Simulation summary

r²SCAN+U run on PbFe2(SeO3)4 (P1) finished: mean electron mass = 31.00 electron masses
r²SCAN+rVV10 run on C4H14N2O16Se6Zn2 (P-1) finished: mean electron mass = 2.20 electron masses
r²SCAN+rVV10 run on La2AuAlTe5 (Cmc21) finished: mean electron mass = 0.44 electron masses
r²SCAN+rVV10 run on In₂BaAs₂ (No. 10) finished: mean electron mass = 0.13 electron masses
r²SCAN+U run on HfMnO₄ (No. 13) finished: mean electron mass = 2.20 electron masses
r²SCAN+U run on Na4CoTeO6 (P2/c) finished: mean electron mass = 0.46 electron masses
r2SCAN run on Zn2Pd3O8 (C2/m) finished: mean electron mass = 1.20 electron masses
r2SCAN run on Cr₂YCsO₈ (No. 164) finished: mean electron mass = 2.10 electron masses
r²SCAN+rVV10 run on TaC₂H₆SeCl₅ (No. 36) finished: mean electron mass = 8.50 electron masses
r²SCAN+U run on CoZnRb₆O₅ (No. 8) finished: mean electron mass = 0.44 electron masses
r2SCAN run on CaSbO₃ (No. 146) finished: mean electron mass = 1.00 electron masses
r2SCAN run on Al₂CaSiO₆ (No. 15) finished: mean electron mass = 0.49 electron masses
r2SCAN run on Ba₅B₃O₉CN (No. 20) finished: mean electron mass = 14.00 electron masses
r²SCAN+rVV10 run on TcO₃F (No. 14) finished: mean electron mass = 4.70 electron masses
r²SCAN+rVV10 run on InAl3Te4 (P63mc) finished: mean electron mass = 0.41 electron masses
r2SCAN run on inverse spinel Ga₂MgO₄ (No. 74) finished: mean electron mass = 0.29 electron masses
r2SCAN run on RhBaCsO₃ (No. 12) finished: mean electron mass = 7.90 electron masses
r²SCAN+rVV10 run on Bi₂PtKCs (No. 51) finished: mean electron mass = 0.27 electron masses
HSE06 run on Bi6RuO12 (P-1) finished: mean electron mass = 1.10 electron masses
r²SCAN+U+rVV10 run on MnK₂Br₄ (No. 11) finished: mean electron mass = 0.47 electron masses
r²SCAN+rVV10 run on K5AuO2Br2 (Pbam) finished: mean electron mass = 0.86 electron masses
r²SCAN+rVV10 run on C₁₄H₁₂Br₂S₃ (No. 18) finished: mean electron mass = 5.40 electron masses
r²SCAN+rVV10 run on K₄GeBr₆ (No. 128) finished: mean electron mass = 3.30 electron masses
r²SCAN+rVV10 run on CsLuGeS3 (P21/m) finished: mean electron mass = 0.53 electron masses
r²SCAN+rVV10 run on C₁₂H₁₃O₉Rb (No. 2) finished: mean electron mass = 9.70 electron masses
r²SCAN+rVV10 run on SnGe₂TeSe₂ (No. 36) finished: mean electron mass = 0.40 electron masses
r²SCAN+U run on Mn2Si(P2O7)2 (C2/c) finished: mean electron mass = 0.52 electron masses
r²SCAN+rVV10 run on Cu₂Bi₅K₃S₁₀ (No. 58) finished: mean electron mass = 0.50 electron masses
r2SCAN run on Mo₂CaO₇ (No. 4) finished: mean electron mass = 14.00 electron masses
r2SCAN run on Rb₂BrClF₈ (No. 71) finished: mean electron mass = 11.00 electron masses
r²SCAN+rVV10 run on PuLa₃K₄S₈ (No. 166) finished: mean electron mass = 11.00 electron masses
r2SCAN run on CuCN₂ (No. 63) finished: mean electron mass = 0.79 electron masses